Task: estimate the r²SCAN result for Ti2CoB2 [P4/mbm].
Answer: Re(ε) at 633 nm 11 and ε″(633 nm) 21

Q: What does r²SCAN give for Mg4Ag15Ga [P4/mmm]?
A: The Re(ε) at 633 nm is -15 and the ε″(633 nm) is 3.4.

Q: What does r²SCAN give for La2Ni4In5 [Fmmm]?
A: The Re(ε) at 633 nm is -1.9 and the ε″(633 nm) is 15.

Task: estimate the r²SCAN result for Pd3Au4Zn4 [Immm].
Answer: Re(ε) at 633 nm -14 and ε″(633 nm) 9.2

Q: What does r²SCAN give for CaCr4C4 [I4/m]?
A: The Re(ε) at 633 nm is 4.4 and the ε″(633 nm) is 17.

Q: What does r²SCAN give for Ti2RhPdCu2Al2 [P-4m2]?
A: The Re(ε) at 633 nm is -1.2 and the ε″(633 nm) is 18.

Task: estimate the r²SCAN result for Au2SbTe [R-3m].
Answer: Re(ε) at 633 nm -19 and ε″(633 nm) 16

Q: What does r²SCAN give for θ-Ni2Si [P6_3/mmc]?
A: The Re(ε) at 633 nm is -2.5 and the ε″(633 nm) is 14.

Q: What does r²SCAN give for La4Ir3 [R-3m]?
A: The Re(ε) at 633 nm is 0.80 and the ε″(633 nm) is 21.

Q: What does r²SCAN give for ordered Pd2Sb0.5As0.5 [Cmc2_1]?
A: The Re(ε) at 633 nm is -5.8 and the ε″(633 nm) is 20.

Task: estimate the r²SCAN result for Yb7Co4InGe12 [P4/m].
Answer: Re(ε) at 633 nm 4.5 and ε″(633 nm) 15

Task: estimate the r²SCAN result for Zr2In9 [P-3m1].
Answer: Re(ε) at 633 nm -7.3 and ε″(633 nm) 32

Task: estimate the r²SCAN result for MgGa4Al3 [Pmma].
Answer: Re(ε) at 633 nm -58 and ε″(633 nm) 22

Task: estimate the r²SCAN result for CaPdAlSi2 [I-4m2].
Answer: Re(ε) at 633 nm 5.6 and ε″(633 nm) 18

Q: What does r²SCAN give for ordered YMg0.5Zn3.5 [P-4m2]?
A: The Re(ε) at 633 nm is -5.9 and the ε″(633 nm) is 11.

Task: estimate the r²SCAN result for Nb6PtGe [Pm-3].
Answer: Re(ε) at 633 nm -8.5 and ε″(633 nm) 38

Task: estimate the r²SCAN result for Ti4CuZn5 [P4/mmm].
Answer: Re(ε) at 633 nm -0.09 and ε″(633 nm) 17

Task: estimate the r²SCAN result for Bi2ZrF11 [Ibam].
Answer: Re(ε) at 633 nm 1.7 and ε″(633 nm) 0.71

Task: estimate the r²SCAN result for SrMg2Ga2 [I4/mmm].
Answer: Re(ε) at 633 nm -9.7 and ε″(633 nm) 23

Q: What does r²SCAN+rVV10 give for Sb8Te9 [R-3m]?
A: The Re(ε) at 633 nm is -5.7 and the ε″(633 nm) is 59.

Q: What does r²SCAN give for Ba2Pd6ZnAs [C2/m]?
A: The Re(ε) at 633 nm is 5.8 and the ε″(633 nm) is 18.

Task: estimate the r²SCAN result for fcc Nd [Fm-3m].
Answer: Re(ε) at 633 nm -9.4 and ε″(633 nm) 17

Task: estimate the r²SCAN result for TiIr5Al4 [P4/mmm].
Answer: Re(ε) at 633 nm 4.9 and ε″(633 nm) 14

Q: What does r²SCAN give for Sr2Mg5Ga3 [P-4m2]?
A: The Re(ε) at 633 nm is -3.9 and the ε″(633 nm) is 23.

Q: What does r²SCAN give for MgPd6Pt [P4/mmm]?
A: The Re(ε) at 633 nm is -14 and the ε″(633 nm) is 18.

Task: estimate the r²SCAN result for Ti3FeB7 [Cmcm].
Answer: Re(ε) at 633 nm 4.4 and ε″(633 nm) 21

Task: estimate the r²SCAN result for Ba2Au2Ge [C2/m].
Answer: Re(ε) at 633 nm -3.3 and ε″(633 nm) 13

Task: estimate the r²SCAN+rVV10 result for Sr2CuAsP [Pmmn].
Answer: Re(ε) at 633 nm 7.2 and ε″(633 nm) 2.5

Task: estimate the r²SCAN result for Au4GaSn [C2/m].
Answer: Re(ε) at 633 nm -15 and ε″(633 nm) 18

Q: What does r²SCAN give for Ti5CrFe4 [P4/mmm]?
A: The Re(ε) at 633 nm is 18 and the ε″(633 nm) is 34.

Q: What does r²SCAN give for Mg5Ag6Ga [Immm]?
A: The Re(ε) at 633 nm is -12 and the ε″(633 nm) is 22.

Task: estimate the r²SCAN+rVV10 result for PdPt3Se8 [R-3m].
Answer: Re(ε) at 633 nm 13 and ε″(633 nm) 18